Simulation summary

Task: estimate the PBEsol + Boltzmann transport with electron-phonon scattering result for InTaSe2 (space group #187) (remark: the same calculation in r2SCAN missed its lab check; the lattice has imaginary phonons at 295 K in one or more functionals; the phonons aren't converged).
Answer: electrical resistivity due to phonon scattering at 295 K, current along a 66.0 μΩ cm, ρ_ph along the c axis at 295 K 56.6 μΩ cm, phonon-limited electrical resistivity at 295 K from the direction-averaged conductivity 62.5 μΩ cm and EMFP at 295 K (ρλ product / phonon-limited resistivity) 4.08 nm

Q: What does HSE06-D3(BJ)//r²SCAN+rVV10 give for the reaction O-H* + BuCHCH2 → O-(BuCHCH2·H)* (BuCHCH2 = 1-hexene) on amorphous Al2O3 with 7.2 OH per nm² (1.11 nm² cell) (remark: r2SCAN+rVV10 missed its lab check on barriers; one patch of a glass that a learned potential made; the slab has a lower form)?
A: The transition-state energy relative to the adsorbed state is 1.71 eV and the transition-state energy relative to the separated reactants is 0.86 eV.

Task: estimate the rev-vdW-DF2 result for gaseous Mo2Cl10 in the saturated vapor over solid Mo2Cl10 (molecular solid, P-1, 1 f.u. per primitive cell) (remark: this method missed its lab check on differences between like compounds; melting and decomposition are ignored; the crystal has an imaginary mode; the crystal's vibrations may need more k-points; the crystal's electronic state is unsure; this functional's sublimation energies depend on the pseudopotentials).
Answer: gas-phase mole fraction at the 1 Torr saturation temperature 1.1e-05

Task: estimate the DFT (r2SCAN) result for Cl in an interstitial position (Cl_i) in trinickel aluminide (space group #221) (another low site, Cl next to 6 Ni, host Ni displaced off the lattice sites, 1.21 Å from the nearest ideal Ni site) (remark: run without spin, though r2SCAN would give the crystal moments).
Answer: Cl LVM energy (lowest of 3 modes, fixed host) 47 meV, ħω_2 of Cl in the frozen host (ω_1 ≤ ω_2 ≤ ω_3) 47 meV and ħω_max of the three Cl modes (fixed host) 52 meV

Task: estimate the DFT (r2SCAN) result for InGaZnO4 (R3m) with F on 6.25% of the O sites (3.1×10²¹ cm⁻³) (crystal with Ga and Zn in separate layers, periodic array of neutral dopants, site beside 1 Ga and 3 Zn, at the undoped r2SCAN lattice, site symmetry 3m, no spin-orbit coupling) (remark: not checked against measurements; another form is close in energy, and other methods may prefer it).
Answer: electron Fermi energy referenced to the conduction band edge 1.972 eV

Task: estimate the LAK with a full core hole on r²SCAN geometries result for the O atom (of those within 4 Å) whose 1s level changes most at an O vacancy (charge 0) in a-InGaZnO4 (cooling rate 3 K/ps) (remark: such values missed their lab check; a learned potential made the glass; some sites include a lasting rearrangement of the glass).
Answer: mean change in the oxygen K-edge X-ray absorption onset energy of the same atom on introducing the defect (16 sites) -0.35 eV, change in onset energy of an atom's O K-edge absorption on introducing the defect, lowest of 16 sites -0.84 eV, O K-edge XANES onset shift vs. the same atom without the defect (max of 16 sites) 0.15 eV, standard deviation (1σ) of the O K-edge absorption onset shift over 16 sites 0.29 eV, chemical shift of the O K-edge NEXAFS onset from the same atom's defect-free value, mean across the 3 sites with 2 Ga and 2 Zn in the first coordination shell -0.22 eV and shift of the onset of the O K-edge absorption (relative to the same atom without the defect, mean over the 5 sites where it's bonded to 1 In, 1 Ga and 1 Zn) -0.48 eV

Q: What does PBEsol (partly with r²SCAN force constants) + T-matrix and Boltzmann transport give for Ga on Al's site in zinc-blende AlAs (space group F-43m) (neutral, 1e20 defects/cm³, 300 K, relaxation-time approximation) (remark: the same calculation in r2SCAN missed its lab check)?
A: The vibrational frequency below which modes carry 50% of the phonon heat flux is 1.7 THz and the phonon MFP at 50% thermal conductivity accumulation is 280 nm.

Q: What does DFT (r2SCAN) give for a P atom occupying a N lattice site (P_N) in β-silicon nitride (space group #176) (charge 0, on the N site with 3 Si at 1.73 to 1.74 Å, atom: P with 3 Si at 2.09 to 2.10 Å, part of the defect)?
A: The ground-state Bader charge of P is -1.89 e.

Task: estimate the ωB97M-V/SMD//B3LYP-D4 result for the aqueous-phase reaction of NH3 with Si(SiH3)2(OH)-SiH3 (Si cluster model) that breaks the Si-Si bond (microsolvated by 3 additional H2O, c(etchant) = 1 mol/L, direct path without an adduct) (remark: this method missed its lab check; the change with temperature is unreliable).
Answer: overall free-energy barrier ΔG‡ (80 °C, largest climb from the reactants or any earlier minimum) 129.2 kJ mol⁻¹ and log10 k (Eyring, per bond, k in s⁻¹, 80 °C, 1 M etchant) -6.2

Q: What does DFT-LDA give for monoclinic (P21/c) ZrO2 with Al on 6.25% of the cation sites and compensating vacancies on 1.56% of the O sites (clamped to the polar phase's (001) plane at -1% biaxial strain, in its own lowest orientation, one quasi-random Zr30Al2O63 cell) (remark: not checked against measurements)?
A: The direction-averaged clamped-strain static permittivity is 18.8, the strain-clamped static relative permittivity normal to the film, longest cell axis out of plane and unique twofold axis in plane is 16.2, the mean electronic dielectric constant is 5.20, the smallest principal static relative permittivity, strain-clamped is 15.8, the middle principal static relative permittivity at fixed strain is 19.9 and the largest principal static ε_r at constant strain is 20.8.

Task: estimate the ωB97M(2) with measured sublimation enthalpies and rev-vdW-DF2's formation energy of the solid result for the reaction 2 Co(CH2CHCH2)(CO)3(g) + 1/2 Si2Cl6(g) + 5/2 H2(g) → Co2Si(s) + 3/2 CH3CHCH2(g) + 3/4 C2H4(g) + 6 CO(g) + 3 HCl(g) (remark: the same calculation in ωB97M-V missed its lab check).
Answer: reaction enthalpy at 298 K 7.72 eV

Task: estimate the rev-vdW-DF2 result for Si2H6 on Mo(110) with 6.2 preadsorbed I atoms per nm² (1.12 nm² surface supercell) (remark: it may split as it lands).
Answer: largest Si-H bond length inside the adsorbate 1.50 Å and intramolecular Si–Si bond length of the adsorbed species 2.35 Å

Q: What does RPBE//r²SCAN+rVV10 give for the reaction GeH4(g) + Cl* → GeH3* + HCl(g) (exchange with a surface group; the two bonds swap partners) at a surface Si atom on Cl-covered Si(001)-2×1 (2.36 nm² cell) (remark: not checked against measurements)?
A: The energy of adsorption before reaction, with negative values for bound states is 0.07 eV, the overall reaction energy, from separated reactants to separated products is 0.57 eV and the reaction energy excluding product desorption (separated reactants to adsorbed products) is 1.50 eV.

Q: What does DFT (PBEsol) give for W self-diffusion along the Σ3 (110) twist grain boundary in bcc W (remark: the same calculation in r2SCAN missed its lab check)?
A: The vacancy formation energy E_v^f (W) is 3.06 eV and the formation energy E_f of the W self-interstitial defect is 8.66 eV.

Task: estimate the rev-vdW-DF2 result for adsorbed RhCl(CO) on Rh(111) with preadsorbed CO at 6.0 per nm² (1.01 nm² surface supercell).
Answer: net Bader charge of the adsorbate -0.26 e, ΔΦ_ads -0.45 eV and top harmonic vibrational frequency of the adsorbed species 1843 cm^-1

Q: What does scalar-relativistic MP2 give for an isolated neutral Lu–Pt atom pair (lowest state found, head-on (180° c.m. scattering), c.m. energies) (remark: not checked against measurements; lacks spin-orbit coupling, which matters here)?
A: The minimum approach distance at an energy of 30 eV is 1.424 Å and the minimum approach distance at an energy of 100 eV is 1.199 Å.